{"compound": "TiNb3Zn", "space_group": "I4mm", "method": "DFT (r2SCAN)", "shear modulus [GPa]": 30, "modulus of elasticity [GPa]": 85}
{"compound": "La₂O₇Pt₂", "space_group": "No. 227", "method": "DFT (r2SCAN)", "V/N [Å^3/atom]": 13.3}
{"compound": "orthorhombic N₂SnZn", "space_group": "No. 33", "method": "DFT (r2SCAN)", "density [g/cc]": 6.53, "energy relative to the most stable decomposition products [meV atom⁻¹]": -69, "cohesive energy Ec [eV per atom]": 3.64}
{"compound": "BaPt₃Zn₂(30-31) slab", "space_group": "No. 191", "method": "r2SCAN+rVV10", "work function φ [eV]": 3.73}
{"compound": "Be₁₃LiLuPt₃", "space_group": "No. 156", "system": "temperature: 300", "method": "hybrid DFT (HSE06)", "HSE06 BTE lattice thermal conductivity κL in the best-conducting direction at 300 K [W/(m K)]": 6.46, "Tr(κL)/3 of the isotope-pure crystal at 300 K from the phonon Boltzmann equation with HSE06 [W/(m K)]": 5.65, "Γ_4ph/Γ_total of heat-carrying modes (300 K, BTE, HSE06) [%]": 5.8, "phonon mean-free-path at a normalised accumulated thermal conductivity of 0.5 at 300 K (Peierls–Boltzmann equation, HSE06) [nm]": 47.8, "a-axis lattice thermal conductivity at 300 K (BTE, HSE06) [W/(m K)]": 6.46, "phononic thermal conductivity κph parallel to the crystallographic b axis at 300 K from the BTE at the HSE06 level [W/(m K)]": 6.46}
{"compound": "HfLi₂MgN₈Y₂Zr₃", "space_group": "No. 156", "method": "DFT (r2SCAN)", "formation energy from the elements [eV per atom]": -1.69}
{"compound": "Se2S", "space_group": "C2", "system": "(100) surface", "method": "r2SCAN+rVV10", "ionization potential [eV]": 5.37}
{"compound": "B₄C", "space_group": "No. 8", "method": "hybrid DFT (HSE06)", "theoretical direct gap Eg^dir [eV]": 4.14, "measured": "B4C (rhombohedral, R-3m): band gap = 2.1 eV (298 K, listed as direct)"}
{"compound": "PSe₄Y", "space_group": "No. 2", "method": "r2SCAN+rVV10", "density [g/cc]": 4.47, "energy relative to the most stable decomposition products [meV atom⁻¹]": -31, "cohesive energy Ec [eV per atom]": 4.10}
{"compound": "Ag₂GeHg₂O₄", "space_group": "No. 23", "method": "HSEsol", "V/N [Å^3/atom]": 15.0}
{"compound": "Ir₃RhZn₂Zr₂", "space_group": "No. 224", "method": "DFT (r2SCAN)", "V/N [Å^3/atom]": 15.6}
{"compound": "Cd₃Cs₂SSe₃", "space_group": "No. 5", "system": "non-spin-polarized", "method": "DFT (r2SCAN)", "density [g/cc]": 4.98, "cohesive energy Ec [eV per atom]": 2.74}
{"compound": "O₆Sc₂W", "space_group": "No. 13", "method": "r2SCANh", "formation energy from the elements [eV per atom]": -3.21}
{"compound": "Ag₃Au₂Rb", "space_group": "No. 191", "method": "phonons alone in PBEsol, at 300 K, with spin-orbit coupling", "phonon contribution to the electrical resistivity at 300 K, including spin-orbit effects [uOhm cm]": 8.38, "electron mean free path at 300 K including spin-orbit coupling [nm]": 22.3}
{"compound": "Cu₉Ge₄Li₁₅O₃₆Ti₈", "space_group": "No. 2", "method": "r2SCAN+U", "high-frequency relative permittivity": 4.90, "lowest zone-center optical phonon frequency [cm^-1]": 64, "highest phonon frequency at Γ with the non-analytical term correction [cm^-1]": 789, "Δn(0)": 1.54, "ω_min of the polar optical modes [cm^-1]": 109}
{"compound": "AsTeY₂", "space_group": "No. 166", "method": "r2SCAN+rVV10", "net magnetic moment μ [μB per atom]": 0.00}
{"compound": "Cu2ScO4", "space_group": "C2/c", "method": "Boltzmann equation in r2SCAN+U", "r2SCAN+U coherence fraction κC/(κP + κC) at 300 K [%]": 3, "r2SCAN+U average phonon linewidth-to-frequency ratio at 300 K [%]": 1.1}
{"compound": "Ag₆Ge₂PdRhRu₄SiZn₃", "space_group": "No. 99", "method": "DFT (PBEsol)", "net magnetic moment μ [μB per atom]": 0.00}
{"compound": "Hf₂InN₄Rb", "space_group": "No. 166", "system": "temperature: 300, mass of: Rb, mass: 39.1", "method": "Boltzmann equation in PET-MAD, on a structure that the potential relaxed and DFT didn't, with Rb's mass set to 39.1", "average κL at 300 K (MLIP, BTE, one element's mass modified) [W/(m K)]": 11.40, "largest principal value of the MLIP-BTE lattice thermal conductivity tensor at 300 K after mass substitution on one element [W/(m K)]": 15.04, "lowest directional κL at 300 K from the phonon Boltzmann transport equation using a machine-learning interatomic potential, with one element's mass modified [W/(m K)]": 4.13, "ratio of maximum to minimum directional lattice thermal conductivity at 300 K from the Boltzmann transport equation with a machine learning potential and a modified atomic mass for one element": 3.64, "average isotopically pure lattice thermal conductivity at 300 K (BTE, machine-learning potential, atomic mass of one element changed) [W/(m K)]": 11.53, "MLIP-BTE average phonon linewidth normalized by frequency at 300 K with mass substitution on one element [%]": 1.92}
{"compound": "MgZnAsBr", "space_group": "P-3m1", "system": "temperature: 900, bands: hse06, carriers: electrons, doping: 19", "method": "perturbation theory (r2SCAN)", "ε∞ (AMSET input)": 6.6}
{"compound": "Co₁₂Pt₁₇", "space_group": "No. 217", "method": "DFT (r2SCAN)", "shear modulus [GPa]": 58, "modulus of elasticity [GPa]": 160}
{"compound": "ordered Ge₀.₂₅Si₀.₇₅C", "space_group": "No. 31", "method": "HSEsol", "net magnetic moment μ [μB per atom]": 0.00}
{"compound": "GeLiSc(10-10) slab", "space_group": "No. 189", "method": "DFT (r2SCAN)", "surface energy [J/m^2]": 1.41}
{"compound": "KNiPb₄", "space_group": "No. 140", "method": "DFT (r2SCAN)", "formation energy from the elements [eV per atom]": -0.07}
{"compound": "As₃B₄Si", "space_group": "No. 215", "system": "spin-orbit: if heavy", "method": "anisotropic Eliashberg theory in r2SCAN", "superconducting transition temperature from anisotropic Eliashberg theory in r2SCAN, including any correction for spin-orbit coupling [K]": 1.0}
{"compound": "BeAlPTe", "space_group": "R3m", "method": "hybrid DFT (HSE06)", "theoretical bandgap [eV]": 2.26}
{"compound": "Li2CuSb", "space_group": "F-43m", "system": "temperature: 300", "method": "hybrid DFT (HSE06)", "HSE06 lattice thermal conductivity κ_lat in the c direction at 300 K from the phonon Boltzmann equation [W/(m K)]": 3.52}
{"compound": "Na2CuAl3Se6", "space_group": "C2/c", "method": "hybrid DFT (HSE06)", "theoretical direct gap Eg^dir [eV]": 3.09}
{"compound": "AlNb₂Zn₅", "space_group": "No. 123", "method": "DFT (r2SCAN)", "shear modulus [GPa]": 87, "modulus of elasticity [GPa]": 215}
{"compound": "AsScTe₃", "space_group": "No. 12", "system": "temperature: 600, bands: hse06, carriers: holes, doping: 19", "method": "perturbation theory (r2SCAN)", "ε∞ (AMSET input)": 15.6}
{"compound": "Ba₃NNb₅O₁₄", "space_group": "No. 8", "method": "r2SCANh", "net magnetic moment μ [μB per atom]": 0.00}
{"compound": "ordered ZnSnSb₀.₅As₁.₅", "space_group": "No. 5", "method": "r2SCAN+rVV10", "r2SCAN Boltzmann-transport lattice thermal conductivity κl along the best-conducting direction at 300 K [W/(m K)]": 13.47}